{"compound": "P4S5", "space_group": "P2_1, monoclinic", "system": "wavelength: 1064", "method": "at 1064 nm, r2SCAN carried to HSE06's gap by Miller's rule", "highest phase-matchable effective SHG coefficient at 1064 nm [pm/V]": 8.58, "phase-matched second-harmonic figure of merit d_eff²/n³ at a fundamental wavelength of 1064 nm [pm²/V²]": 6.85, "orientationally averaged second-order non-linear coefficient d for a 1064 nm pump [pm/V]": 10.39, "largest nonlinear optical coefficient d at 1064 nm with all waves polarised in the same direction [pm/V]": 16.39}